Simulation summary

1. Ga3AlP2As2 (Cm, No. 8), at 1 GPa: SevenNet-0 (machine-learned potential) mean atomic volume 22 Å^3/atom
2. In6AgZnAu4Y4Ca2 (Imm2, No. 44): BEEF-vdW (remark: doubtful: it includes the strain energy of another functional's geometry) ΔE_f -0.6 eV per atom
3. Y2Ag2Cd3 (C2/m), on the lattice of Y2Ag2Al3: DFT (PBEsol) density of electronic states g(E) within roughly 0.2 eV on either side of the Fermi level 0.694 states/eV per atom
4. Al3GaNb2 (R-3m, No. 166): PET-MAD-S 1.6 (machine-learned potential) C44 90.81 GPa, isotropic Poisson ratio (VRH) 0.232, longitudinal acoustic velocity (polycrystalline average) 6.659 km/s, transverse sound velocity v_t of the polycrystalline aggregate 3.933 km/s, θ_D^el 520.5 K
5. Cr5V (Cmmm, No. 65): DFT (PBEsol) softest optical mode frequency at q = 0 (negative if unstable) 186.8 cm^-1
6. KNaBi2Ti4O12 (Amm2): DFT (PBEsol) (remark: doubtful: it relaxed to a cell whose proportions differ from the given one's by over 8%) electron effective mass 0.87 m_0
7. Zn3Au5 (P4/mmm, No. 123), (001) plane strained biaxially by +0.5%: r2SCAN meta-GGA mean atomic volume 16 Å^3/atom
8. SnPb3MgTe5 (R3m, No. 160): N12 calculated electronic band gap 0.5 eV
9. CdAgY2 (P4/mmm, No. 123), (001) plane strained biaxially by +2.4%: r2SCAN meta-GGA a-axis lattice constant 3.750 Å, lattice constant c 7.268 Å, mass density 6.466 g cm⁻³, mean nearest-neighbour distance 3.196 Å, min. Cd–1NN distance 3.253 Å, longest Cd–neighbour distance in the first coordination sphere 3.750 Å
10. Pd3Mn2Fe2 (R3m, No. 160): DFT (PBEsol) (remark: not the ground state) mean atomic volume 14 Å^3/atom
11. InNiPtMg (F-43m, No. 216), at 8 GPa: r2SCAN meta-GGA a-axis lattice constant 6.194 Å, mass density 10.98 g cm⁻³, mean nearest-neighbour distance 2.682 Å, min. In–1NN distance 2.682 Å, longest In–neighbour distance in the first coordination sphere 2.682 Å, ΔV/V -5.039 %
12. CdNi4Hf (F-43m, No. 216): r2SCAN meta-GGA ΔE_f -0.3 eV per atom